DFT results

r2SCAN+rVV10 run on rocksalt-structured ZnS with substitutional Ca at a cation fraction of 25%, σ = 0, single SQS configuration, Zn₃₆Ca₁₂S₄₈ finished: Zn effective coordination number = 4.6, mean bond length of zinc atoms = 2.447 angstrom, Ca effective coordination number = 5.8, mean bond length of calcium atoms = 2.787 angstrom, S effective coordination number = 4.4, mean bond length of sulfur atoms = 2.500 angstrom